Calculations on the reaction Co(tmeda)Cl2* + SiH3* → Co(tmeda)Cl* + SiH3Cl* on Si-terminated CoSi2(111) (tmeda: tetramethylethylenediamine) with RPBE//rev-vdW-DF2 (remark: this method puts whole depositions too far uphill) yield a reaction energy (each species adsorbed separately) of 0.09 eV.

With G₀W₀@r²SCAN + r²SCAN relaxation energies, we obtain for Sn on Se's site in zinc-blende ZnSe [F-43m] (remark: may be too deep; the host's gap may be too narrow; not converged with the cell's size; not checked against measurements) a transition level above valence band (+2/+1) of 0.55 eV.

With ωB97X-D3(BJ), we obtain for the gas-phase abstraction SnCl4 + H → SnCl3 + HCl a reaction entropy at 298 K and 1 bar of 56.6 J/(mol K) and a zero-point contribution to the reaction enthalpy of 13.3 kJ/mol.

Calculations on B–O bond cleavage in adsorbed BO, leaving B* and O*, on NiSi(111) with mixed Ni/Si termination with harmonic transition-state theory on r²SCAN+rVV10//rev-vdW-DF2 (remark: the same calculation in rev-vdW-DF2 missed its lab check on barriers; the barrier may be too low, as DFT didn't follow the whole path) yield a log10 of the forward rate constant in s⁻¹ (200 °C) of -1.8, a log10 of the forward rate constant in s⁻¹ (300 °C) of 0.9, a log10 of the forward rate constant in s⁻¹ (400 °C) of 2.7 and a log10 of the backward rate constant in s⁻¹ (300 °C, per site at unit coverages) of 0.3.

With RPBE//r²SCAN+rVV10, we obtain for the etch step (*Ge)2SiCl2 + Cl2(g) → (*Ge)SiCl3 + *GeCl (Cl2 breaking the Si-Ge back bond; once the site has reacted with 1 Cl2; Ge in place of three of the site's Si neighbours) on Si(100)-(2×1), with one Cl on each dimer atom (1.18 nm² cell) (remark: r2SCAN+rVV10 missed its lab check on barriers; a lower path may exist; includes the strain of a crowded layer) an activation barrier (from the adsorbed state) of 1.12 eV, a transition-state energy (relative to the separated reactants) of 1.29 eV, a reverse barrier of 2.59 eV and an overall barrier (largest rise from any state to a later one) of 1.29 eV.

Calculations on a surface Co atom (bonded to 9 Co, and to Cl and Hf of the adsorbate; 0.1 Å above the adsorbate-free surface's top heavy atom) beside the adsorbed product of the step HfCl4 → HfCl3* + Cl* on clean (0001) surface of cobalt (coverage 1.19 × 10¹⁴ cm⁻²) with PBEsol ΔSCF on r²SCAN+rVV10 geometries (remark: its lab check passed, but had no case like this; the product may have lower forms; about the mean of a spin-split line) yield a core-level Co 2p3/2 binding-energy shift (relative to the substrate's own line) of -0.17 eV.

With r²SCAN on r²SCAN+rVV10 geometries, we obtain for a surface W atom (bonded to 10 W, and to O of the adsorbate; level with the adsorbate-free surface's top heavy atom; one of 4 alike) beside reacted H2O2 (split into 2 × OH (on W)) on bare W(110) (coverage 0.88 per nm²) (remark: other products may be lower) a Bader charge of W (ground state) of 0.20 e, a Bader charge of W (with the core hole, counting its charge) of -0.36 e and a range of the initial-state W 4f7/2 shifts over the like atoms (highest less lowest) of 0.17 eV.

Calculations on an O atom (in C2H3O2; bonded to C, and to Zn of the surface; one of 2 alike) of reacted acetic acid (split into C2H3O2 (on Zn) and H (on O)) on (0001)-oriented wurtzite-phase ZnO, surface-hydroxylated to 5.6 bridging OH groups/nm² (coverage 0.92 × 10¹⁴ cm⁻²) with r²SCAN ΔSCF on r²SCAN+rVV10 geometries (remark: the slab has an unscreened polarization field; other products may be lower) yield a final-state (screening) part of the O 1s shift (relative to the substrate's own line) of 1.25 eV.

Calculations on an H interstitial near the interface of pseudomorphic Al0.25Ga0.75N with GaN(0001) (2.5 Å into the Al0.25Ga0.75N from interface 1, the Ga face, (0001), of GaN against Al0.25Ga0.75N, bonded to 1 Ga + 1 N at charge +1, bonded to 1 Al + 2 Ga at charge -1) with HSE06 (remark: one site in one model; its depth differs with its charge) yield a net spin moment (charge state +1) of 0.00 μB, a length of the H atom's shortest bond, to N (charge state +1) of 1.003 Å and an intrinsic atomic orbital (IAO) charge of the H atom (charge state +1) of 0.24 e.

With PBE0-D3(BJ)//ωB97X-D3(BJ), we obtain for the gas-phase dissociative electron attachment e⁻ + SbH2(NMe2) → SbH(NMe2)⁻ + H (remark: not checked against measurements) a thermochemical threshold energy at 0 K of 1.46 eV.

Calculations on gaseous In(NCO)3⁺ (doublet, cation of: tris(isocyanato)indium) with ωB97X-D3(BJ) yield a Hirshfeld charge on the In atom of 1.03 e, a least positive Hirshfeld charge on one isocyanato ligand of -0.17 e, a most positive Hirshfeld charge on one isocyanato ligand of 0.31 e, a Hirshfeld spin population on the In atom of 0.01, a lowest Hirshfeld spin population on one isocyanato ligand of 0.00 and a highest Hirshfeld spin population on one isocyanato ligand of 0.98.

Calculations on γ-Nb4N3 [I4/mmm] (r2SCAN structure) with r²SCAN with spin–orbit coupling + Boltzmann transport with a constant relaxation time (remark: the same calculation in r2SCAN missed its lab check on Hall coefficients for a constant mean free path; a component's sign depends on the scattering that is assumed) yield an ordinary weak-field Hall coefficient at 295 K (negative if electron-like) (field along a) of 0.404 ×10⁻¹⁰ m³/C, an ordinary weak-field Hall coefficient at 295 K (negative if electron-like) (field along c) of -0.666 ×10⁻¹⁰ m³/C and an ordinary weak-field Hall coefficient at 295 K (negative if electron-like) (averaged over directions) of 0.048 ×10⁻¹⁰ m³/C.